formula & symmetry & system & functional & result \\
\hline
HgZnTe2 & Pna21 & - & r²SCAN+rVV10 & u$_{rms}$(Te) along a at 298 K 0.129 Å; √⟨u_b²⟩ of Te at 298 K 0.127 Å; root mean square atomic displacement (Te, ∥ c, 298 K) 0.125 Å \\
triclinic MoO$_{2}$Te & P$\bar{1}$ & - & r²SCAN+U & averaged Mo self-IFC 286 N/m; averaged O self-IFC 160 N/m; averaged Te self-IFC 86 N/m \\
rhombohedral MgZnTeSe & R3m & - & r²SCAN and r²SCAN+rVV10 & ε$_{inf}$ 5.83; ionic permittivity 2.57; refractive index 2.41; birefringence δ 0.087; electronic zero-frequency reflectivity R(0) 0.172; electronic polarisability 16.1 Å³ per formula unit \\
GaAl2Sb3 & Cc & at 300 K & r²SCAN+rVV10 & 50% quantile of the κ$_{L}$-weighted phonon frequency distribution for a 100 nm grain size 64 cm⁻¹; 90% quantile of the κ$_{L}$-weighted phonon frequency distribution for a 100 nm grain size 115 cm⁻¹ \\
rhombohedral Sb$_{4}$Se$_{3}$ & R$\bar{3}$m & electron carriers & HSE06 + spin-orbit coupling & thermopower S with 1e+18 carriers/cm³ at 600 K 24 μV K⁻¹; thermopower S with 1e+19 carriers/cm³ at 600 K -15 μV K⁻¹; thermopower S with 1e+20 carriers/cm³ at 600 K -152 μV K⁻¹; thermopower S with 1e+21 carriers/cm³ at 600 K -51 μV K⁻¹ \\
triclinic AgH$_{3}$C$_{5}$O$_{3}$S & P$\bar{1}$ & holes & HSE06 + spin-orbit coupling & thermopower S with 1e+18 carriers/cm³ at 600 K 758 μV K⁻¹; thermopower S with 1e+19 carriers/cm³ at 600 K 559 μV K⁻¹; thermopower S with 1e+20 carriers/cm³ at 600 K 360 μV K⁻¹; thermopower S with 1e+21 carriers/cm³ at 600 K 157 μV K⁻¹ \\
ThPd2Ge2 & I4/mmm & - & r2SCAN & electrical resistivity at 300 K 22 μΩ·cm \\
AgRh(SO4)2 & C2/m & electrons & r²SCAN + spin-orbit coupling & thermopower S with 1e+18 carriers/cm³ at room temperature -704 μV K⁻¹; thermopower S with 1e+19 carriers/cm³ at room temperature -506 μV K⁻¹; thermopower S with 1e+20 carriers/cm³ at room temperature -310 μV K⁻¹; thermopower S with 1e+21 carriers/cm³ at room temperature -130 μV K⁻¹ \\